Calculated properties

Crystal & Space group & System & Method & Remark & Result \\
\hline
pristine (110) surface of rutile SnO$_{2}$ & - & ordered monolayer of the sulfonic acid C6H6O3S (R-SO3H → RSO3* + H*, R = phenyl, H* on a surface anion), surface density 3.11 molecules per nm², 2 in each cell & r²SCAN+rVV10 on rev-vdW-DF2 geometries & this kind of calculation missed its lab check; sensitive to the slab's thickness; such changes were mostly too negative & work function shift ΔΦ on coating (vacuum-level step, excluding band bending) -1.64 eV \\
Si & - & $\mathrm{Se_{Si}}$-$\mathrm{Pt_{Si}}$, charge +1, spin 1/2, about C1 symmetry, nucleus: Pt with 3 Si at 2.32 to 2.34 Å and 1 Se at 2.52 Å, part of the defect and with the most spin & r²SCAN on HSE06 geometries & sensitive to the k-mesh & spin density integrated over the atom's Voronoi cell 0.224 electrons \\
aqueous reaction in which water splits the Si-O bond of the Sn-silicate cluster SiF$_{3}$-OSn(OH)$_{3}$ & - & associative pathway in pure water, 3 extra explicit H2O & ωB97M-V/C-PCM//B3LYP-D4 & this method missed its lab check; the change with temperature is unreliable; the metal has fewer neighbors than in many solids, so may react far more easily than its film; the metal may hold too few waters; forms with a further bridge, which can be much lower, were left out & per-bond log10 TST rate (rate in s⁻¹) in water alone at T = 80 °C 5.5; per-bond log10 TST rate (rate in s⁻¹) in water alone at T = 160 °C 6.5 \\
bare Ir(111) surface & - & band of the antisymmetric deformation of GeH3 bonded to Ir (2 modes per cell) at the reacting site after the step GeH4 → GeH3* + H*, 1.0 nm² surface cell & r²SCAN+rVV10 & not checked against measurements; the product may have lower forms & infrared band strength per cell for out-of-plane polarisation 0.1 km/mol \\
the gas-phase protolysis Pt(CH3O)(CH3)2Cp + CH3OH → Pt(CH3O)2(CH3)Cp + CH4 & - & - & ωB97X-D3(BJ) & - & d(Pt–O) of the new bond in the first product 1.98 Å; Mayer bond order of the new Pt-O bond in the first product 0.73; q_Pt (Hirshfeld, product 1) 0.60 e; length of the newly formed H–C bond in the second product 1.10 Å; BO_Mayer(H–C) of the new bond in product 2 1.00 \\
reaction MoCp2* + O* → Mo(Cp)* + cyclo[CH(O)CHCHCHCH]* on Mo(321) & - & - & harmonic transition-state theory on r²SCAN+rVV10//rev-vdW-DF2 & the same calculation in rev-vdW-DF2 missed its lab check on barriers; an adsorbate's ring lies on the surface, and has nearly left its metal; the barrier may be far too high, as the path may not begin at the reactant's lowest pose; only an estimate, as no saddle converged & log10 of the forward rate coefficient in s⁻¹ per surface site at 200 °C, for unit coverages of the reactants -18.9; log10 of the forward rate coefficient in s⁻¹ per surface site at 300 °C, for unit coverages of the reactants -13.2; log10 of the forward rate coefficient in s⁻¹ per surface site at 400 °C, for unit coverages of the reactants -9.1 \\
gaseous SeCl(SH) & - & name: chloro(sulfanyl)selenium & G0W0@ωB97X-D3(BJ)//ωB97X-D3(BJ) & - & E$_{B}$ of occupied level 7 (numbered from the HOMO, degenerate levels grouped) 15.3 eV \\
Ta & Im-3m & Hf migration by the vacancy mechanism, on Ta's site, paired with a vacancy of Ta & PBEsol on r²SCAN geometries & not checked against measurements & migration barrier in all three dimensions 0.83 eV; highest saddle-point energy for solute jumps, relative to the most stable solute–vacancy pair 0.51 eV; solute–vacancy binding energy (positive = attractive) 0.42 eV \\